DFT results

| Compound | Case | Functional | Remark | Result |
|---|---|---|---|---|
| clean (110) surface of tungsten | dicarbonyl(methylcyclopentadienyl)(nitrosyl)molybdenum adsorbed on a full inhibitor layer of aniline (bound by aniline → C6H6N* + ½ H2; 2.7 per nm²), slab cell with a surface area of 1.48 nm² | r2SCAN+rVV10 | not checked against measurements | molecular adsorption energy (negative if bound) -0.89 eV |
| amorphous HfO2 with 6.7 OH per nm², carrying the product of Ru(chd)(CO)3 → Ru(chd)(CO)2* + CO | H2 adsorbed, 1.19 nm² cell | transition-state theory on r2SCAN+rVV10 | not checked against measurements; one patch of a glass that a learned potential made | Arrhenius activation energy of molecular desorption (250 °C) 0.01 eV; log10 of the prefactor of molecular desorption in s⁻¹ (250 °C) 13.1; log10 of the rate constant of molecular desorption in s⁻¹ (250 °C) 13.0; log10 of the rate constant of molecular desorption in s⁻¹ (350 °C) 13.0; log10 of the rate constant of molecular desorption in s⁻¹ (450 °C) 13.0 |
| bare TiN(100) slab | reaction [C6H9]* + RuO4 → [C6H9]O2RuO2* at a full inhibitor layer of 1-hexyne (bound by BuCCH → C6H9* + ½ H2; 5.6 per nm²), slab cell with a surface area of 1.78 nm² | rev-vdW-DF2//r2SCAN+rVV10 | not checked against measurements; other bonds change too | reaction energy (from the separated reactants to the adsorbed products) -5.53 eV |
| Ru(0001) with O adatoms occupying 25% of the hcp hollow sites in a (2×2) array | reaction Ru(EtCp)2 → C14H17Ru* + H* (by C-H scission, on the surface's metal atoms; Ru(EtCp)2 = bis(ethylcyclopentadienyl)ruthenium) at a full inhibitor layer of butanethiol (bound by BuSH → C4H9S* + ½ H2; 5.7 per nm²), less one molecule per cell,, in-plane cell area 1.76 nm², pressure of the gas 10 Pa | transition-state theory on r2SCAN+rVV10 | not checked against measurements; an unconfirmed saddle; the reference layer relaxed to a lower form; with estimated vibrations | Arrhenius activation energy of the reaction from the adsorbed state (250 °C) 1.45 eV; log10 of the prefactor of the reaction from the adsorbed state in s⁻¹ (250 °C) 14.1; log10 of the rate constant of the reaction from the adsorbed state in s⁻¹ (250 °C) 0.1; log10 of the reaction probability per collision (250 °C) -13.5 |
| amorphous SiO2 with 4.1 OH/nm² | reaction O-[C3H9Si]* + Al(iBu)3 → O-Al(iBu)2* + [C3H9Si]iBu (Al(iBu)3 = triisobutylaluminium) at a full inhibitor layer of (dimethylamino)trimethylsilane (bound by SiMe3(NMe2) + H* → SiC3H9* + C2H7N; 2.8 per nm²), less one molecule per cell,, slab cell with a surface area of 1.45 nm² | optB88-vdW//r2SCAN+rVV10 | not checked against measurements; one patch of a glass that a learned potential made; the slab has a lower form | transition-state energy (relative to the separated reactants) 1.05 eV; activation barrier (from the adsorbed state) 2.40 eV |
| bare Cu(111) | HfCl4 adsorbed on a full inhibitor layer of thiophene (bound by thiophene → C4H3S* + ½ H2; 4.7 per nm²), less one molecule per cell,, 1.48 nm² cell, gas at 10 Pa | transition-state theory on optB88-vdW//r2SCAN+rVV10 | not checked against measurements; the inhibitors move aside, over an unknown barrier; with estimated vibrations | log10 of the equilibrium fractional coverage by the intact molecule, ignoring reactions (250 °C) -9.2 |